{"compound": "a 3-atom Zn cluster on Rh(111)", "system": "unreacted with the surface", "method": "DFT (PBEsol)", "remark": "the same calculation in r2SCAN+rVV10 missed its lab check", "E_upright/heaped − E_flat [eV]": 1.41}